r²SCAN run on KHg2AlS4 (I222), (100)-oriented surface, d_slab = 12.8 Å finished: ionization energy = 6.26 eV
SOGGA run on YNiGa2 (Cmcm), (001) surface, 13.1 Å film (remark: doubtful: it includes the strain energy of another functional's geometry) finished: specific surface energy = 1.80 J/m2
mBEEF run on IrPtPd2Ge4 (Pm) finished: density of states within about 0.4 eV of the Fermi energy = 0.287 states/eV per atom
WC run on LaMnSiN (P4/nmm), neutral boron in an interstitial position, 32 atoms per supercell finished: density of states within about 0.4 eV of the Fermi energy = 0.461 states/eV per atom, spin polarization near E_F = 3.37 %, total magnetic moment per cell = 12.89 Bohr magnetons, highest spin magnetic moment among all atomic sites = 1.869 Bohr magnetons
PBEsol run on In4GaAl3N8 (Pm), neutral indium vacancy (site 3 of 4), relative to the pure elements, supercell of 32 atoms finished: E_f = 6.18 eV
HSE06 run on ZrPd2Cu (I4/mmm), (100)-oriented surface, d_slab = 3.9 Å (remark: doubtful: it includes the strain energy of another functional's geometry) finished: specific surface energy = 1.93 J/m2
r²SCAN+D3(BJ) run on WMo3S3Se5 (Cm), neutral molybdenum vacancy (next to 4 S and 2 Se), 24 atoms per supercell finished: mean outward displacement of first-shell atoms from the defect site = 0.026 Å, displacement d_max of the most displaced host atom = 0.413 Å
r²SCAN+rVV10 run on Th2S2SeH2 (R-3m), sheet, number of layers: 3 finished: effective mass of electrons = 0.65 m_e
HSE06 run on ZrTi7N8 (Cmmm), sulfur-for-nitrogen substitution (site 1 of 3), 1 out of 16 (remark: doubtful: it includes the strain energy of another functional's geometry) finished: ΔE_sub = 2.37 eV
PBEsol run on Sc4C2F (R-3m), (11-20)-oriented surface, d_slab = 6.6 Å finished: electron work function = 3.04 eV
HSE06 run on Ag2Cu7 (R-3), (11-20) surface, 9.1 Å film (remark: doubtful: the k-mesh, or the interpolation on it, may be too coarse) finished: electron work function = 4.33 eV
r²SCAN run on Cs2OsO2Cl4 (I4/mmm), (100) surface, 3.6 Å film finished: specific surface energy = 0.16 J/m2